First-principles data

As2Ca2Cd2Te (space group R-3m); HSE06+D3; calculated smallest valence-to-conduction band separation at the same k-point 1.61 eV; calculated E_g (with SOC) 1.40 eV; theoretical density 5.53 g cm⁻³; E_hull (compound itself excluded from the hull) 2 meV atom⁻¹
BaCaMoO6Sr (space group F-43m); r2SCAN; magnetization M 0.00 μB/atom
Al7Sb2Te8 (010) (space group C2); r2SCAN+rVV10; surface energy 0.32 J m⁻²
CLiN2Na (space group P4/nmm); r2SCAN+rVV10; ΔH_f -0.70 eV per atom
Tl15Sr16AuBr32Cl16 (space group Cm); r2SCAN+rVV10; atomic volume 33.3 Å^3/atom
CeLa2O10Ti2Y (space group Pm), temperature: 1600; PET-OMat; thermal expansion anisotropy (α_max − α_min along the cell axes) from 300 K to 1600 K in MD with a universal potential 24.0 ppm/K
ORe3Ta3 (110) (space group Fd-3m); r2SCAN; surface energy 2.64 J m⁻²
As5Lu3O12 (01-12) (space group R3); r2SCAN (remark: perhaps lowered by a distortion); surface energy 0.76 J m⁻²
CsS6ScTa2 (0001) (space group P63/mcm); r2SCAN; surface energy 0.18 J m⁻²
FeIr2Zn2 (001) (space group I4/mmm); r2SCAN; workfunction 3.57 eV
Li2SnO3 (space group C2/m), neutral O vacancy; r2SCAN; change in net spin moment caused by a single vacancy 0.00 μB
Hg3S8W4 (space group R3m); HSE06; calculated smallest valence-to-conduction band separation at the same k-point 2.33 eV; calculated E_g (with SOC) 1.56 eV
AsS3Y3 (100) (space group I4132); r2SCAN; surface energy 0.60 J m⁻²
monocalcium gallate (010) (space group Pna21); r2SCAN; surface energy 1.10 J m⁻²
lanthanum dioxide carbonate (space group C2/c); r2SCAN+D4; shear modulus G 50 GPa; Young's modulus 131 GPa
Pt3Sc (space group R-3m), neutral missing Sc atom (v_Sc), Sc-rich limit; r2SCAN; E_f 5.45 eV
BeGeO3 (space group P63cm); r2SCAN, averaged at 300 K, over all directions; ⟨m_h*⟩ 4.33 m₀
Mg4Te3Se (space group P-4m2); r2SCAN+rVV10; atomic volume 31.4 Å^3/atom
praseodymium dihydride (space group Fm-3m), ISPIN = 1; r2SCAN+rVV10; theoretical density 5.58 g cm⁻³; density of states at the Fermi energy 0.256 per eV per atom [experiment: PrH2 (Fm-3m): density 5.65 g/cm³]
CsErO2 (space group P63/mmc); r2SCAN; theoretical density 7.68 g cm⁻³; E_hull (compound itself excluded from the hull) -22 meV atom⁻¹
As6GdIn17Se36 (space group P1); r2SCAN+rVV10; bulk modulus B_0 29 GPa
Li2Ni5O6 (space group P-3m1); r2SCANh; atomic volume 8.8 Å^3/atom
Mo4S (space group P4/nmm); a learned potential, on a structure that the potential relaxed and DFT didn't; equilibrium volume V_0 from ML force field relaxation only (no DFT relaxation) 15.59 Å^3/atom; MLIP formation energy (MLIP-relaxed structure, no DFT relaxation) -0.125 eV per atom; MLIP energy above competing phases (MLIP-relaxed structure, no DFT relaxation) 159 meV atom⁻¹
LaMoS12Ta3W2 (space group P-1); r2SCAN+rVV10; calculated energy gap 0.85 eV